Calculated properties

Q: What does optB88-vdW//rev-vdW-DF2 give for the reaction Ni(CH2CHCH2)(Cp)* + H* → Ni(CH2CHCH2)* + CpH* on Al-terminated NiAl(100) (remark: the same calculation in rev-vdW-DF2 missed its lab check; only an estimate, as no saddle converged)?
A: The activation barrier from the separately adsorbed reactants is 0.90 eV.

Q: What does rev-vdW-DF2 give for cyclo-C(CH$_2$)CHCHCHCH adsorbed on the Hf/N-terminated HfN(100) surface (remark: this method missed its lab check)?
A: The adsorption energy (negative if bound) is -3.27 eV and the formation energy (against CH4(g) and H2(g)) is 4.57 eV.

Task: estimate the LDA on r2SCAN+rVV10 geometries result for a shorted capacitor of wurtzite Al0.86Sc0.14N (0001) between MoSi2(110) electrodes (8 cation planes thick, ordered alloy with zigzag chains of the rarer cation, tetragonal MoSi2 strained to fit the film, abrupt single-domain model) (remark: the same calculation in HSE06 missed its lab check; the electrode is strained by up to 7.5%; an electrode reconstructed).
Answer: electron barrier (interface that the polarization points away from) 1.45 eV, electron barrier (interface that the polarization points toward) 1.67 eV, hole barrier (interface that the polarization points away from) 1.98 eV and hole barrier (interface that the polarization points toward) 1.75 eV

Task: estimate the result of a collision-limit estimate on PBE0-D3(BJ) for the gas-phase reaction Os(CO)4 → Os(CO)3 + CO (remark: not checked against measurements).
Answer: log10 of an upper bound on the high-pressure rate constant in s⁻¹ (200 °C) -6.0, log10 of an upper bound on the high-pressure rate constant in s⁻¹ (300 °C) -1.8 and log10 of an upper bound on the high-pressure rate constant in s⁻¹ (400 °C) 1.2

Q: What does a mean-field microkinetic model on r2SCAN+rVV10//rev-vdW-DF2 (worse than guessing on published processes) give for thermal ALD of CuAl2 on Al/Cu-terminated θ-CuAl2(101) from Cu(acac)2, then AlCl3, then H2 (doses: 10 Pa for 2 s then 100 Pa for 10 s then 100 Pa for 10 s, with 5 s purges, acac: acetylacetonate) (remark: this model missed its lab check; growth from the precursor alone may be false; the precursor already loosens a ligand as it lands; the model has no sink for the precursor's carbon, so any that stays limits growth; some by-products' volatility is assumed; saturation is unsure, as dense layers rebuild the surface; no growth of CuAl2, with solid C favoured; that may be false, as this functional puts deposition too far uphill)?
A: The net Al growth per cycle (200 °C) is -0.0057 atoms/nm², the net Cu growth per cycle (200 °C) is 0.00 atoms/nm², the net Al growth per cycle (300 °C) is 0.00 atoms/nm² and the net Cu growth per cycle (300 °C) is 0.011 atoms/nm².

Q: What does DFT (r2SCAN) give for a Ga atom (bonded to 4 O; 2.93 Å from the defect) at interstitial H (charge -1; as a hydroxyl; nearest metals Zn at 2.4 Å, Ga at 2.4 Å, In at 2.7 Å, Zn at 2.8 Å and Zn at 2.8 Å) in amorphous InGaZnO_x (In/Ga/Zn molar ratio 1/3/2) (remark: not checked against measurements; a learned potential made the glass; metals trap two of the electrons, and in HSE06 such forms are almost never as stable as charge +1; without the cell's charged background, about 0.2 eV higher per unit of positive charge; with the core hole its sign may differ)?
A: The initial-state Ga 1s binding-energy shift (relative to its element's mean in the defect-free film) is 0.09 eV and the initial-state Ga 1s binding-energy shift (relative to the same atom without the defect) is -0.14 eV.

Task: estimate the r2SCAN ΔSCF on r2SCAN+rVV10 geometries result for an N atom (in C4H13N2Si; bonded to 2 C and Si, and to Zr of the surface) of the adsorbed product of the step O-H* + SiH(NMe2)3 → O-SiH(NMe2)2* + HNMe2 on hydroxylated monoclinic ZrO2(-111), with 4.5 bridging OH per nm² (coverage 0.75 per nm²) (remark: not checked against measurements; the product may have lower forms).
Answer: core-level N 1s binding-energy shift (relative to N bonded to 2 C and Si in gaseous SiH(NMe2)3) 0.03 eV, initial-state part of the N 1s shift (relative to N bonded to 2 C and Si in gaseous SiH(NMe2)3) 1.35 eV and final-state (screening) part of the N 1s shift (relative to N bonded to 2 C and Si in gaseous SiH(NMe2)3) -1.32 eV

Q: What does HSE06 ΔSCF on r2SCAN+rVV10 geometries give for an F atom (bonded to Cu of the surface; one of 2 alike) of reacted NF3 (split into NO (with O from the slab, with no bond to the surface) and 3 × F (on Cu)) on clean Cu$_2$O(111) surface (at a coverage of 0.81/nm²) (remark: not checked against measurements; another termination may be more stable; the surface is metastable, as it has a lower form; includes a rearrangement of the slab; other products may be lower; less sure, as electrons probably drifted into a level that the hole pulls down)?
A: The core-level F 1s binding-energy shift (relative to F bonded to N in gaseous NF3) is -6.98 eV.

Task: estimate the DFT (r2SCAN) result for the $\mathrm{Sb_{i}}$ defect in divanadium nitride (V$_2$N) (P$\bar{3}$1m).
Answer: Bader charge of Sb -1.03 e, magnetic moment of Sb 0 μB, relaxation volume 24.8 Å³ and shortest Sb-V distance 2.38 Å

Q: What does LAK + Landauer transport give for the Σ3 (55$\bar{7}$)/($\bar{1}$$\bar{1}$3)[1$\bar{1}$0] asymmetric tilt grain boundary in fcc Ag (remark: the same calculation in r2SCAN missed its lab check; may depend on the cell's size)?
A: The specific resistance is 0.0954 fΩ m², the mean electron reflection probability (incident from the (55-7) grain) is 7.48 %, the mean electron reflection probability (incident from the (-1-13) grain) is 7.84 % and the Landauer conductance per area is 0.8030 ×10¹⁵ S/m².

Task: estimate the DFT (r2SCAN) result for an O atom (neighbours Ga at 1.85 Å (which has 4 O), Zn at 1.95 Å (4 O), In at 2.23 Å (5 O); 2.53 Å from the defect) at interstitial H (charge -1; as H on metal; nearest metals In at 1.8 Å, Zn at 2.1 Å, Ga at 2.7 Å, Zn at 3.1 Å and Ga at 3.5 Å) in amorphous InGaZnO_x (In/Ga/Zn molar ratio 3/2/1) (remark: not checked against measurements; a learned potential made the glass; usually not the lowest form at this charge; without the cell's charged background, about 0.2 eV higher per unit of positive charge; with the core hole its sign may differ).
Answer: initial-state O 1s binding-energy shift (relative to its element's mean in the defect-free film) -0.29 eV and initial-state O 1s binding-energy shift (relative to the same atom without the defect) -0.64 eV

Task: estimate the DFT (r2SCAN) result for an O atom (bonded to 2 In and 1 Ga at 1.87 to 2.10 Å) (the lower in coupling of 2 such) in amorphous In-Ga-O with In:Ga = 2:1 (pristine, quenched model 6) (remark: such values missed their lab check; a learned potential made the glass).
Answer: quadrupole coupling C_Q of ¹⁷O 4.51 MHz and field-gradient asymmetry η 0.81